Calculated properties

[DFT-PBEsol] substitutional Si on Al sites at the (112)[1-10] symmetric tilt grain boundary of θ-phase CuAl2, A = 0.83 nm² per solute (remark: not checked against measurements): lowest segregation energy, referenced to a substitutional site in bulk CuAl2 (negative values favour segregation) = -0.03 eV